According to r2SCAN+rVV10, a Sr atom (bonded to 10 C, and to 3 O of the surface) of intact adsorbed SrCp2 on low-cristobalite SiO2 (101) facet terminated by single silanols at 4.9/nm² (adsorbed at a surface density of 0.61 × 10¹⁴ per cm²) has a minimum Sr–C bond length of 2.78 Å, a longest Sr–C bond of 3.01 Å, a length of the shortest bond from strontium to surface oxygen of 2.67 Å, a longest adsorbate–surface Sr–O bond of 2.89 Å and a vertical position with respect to the top non-H surface atom prior to adsorption of 1.4 Å.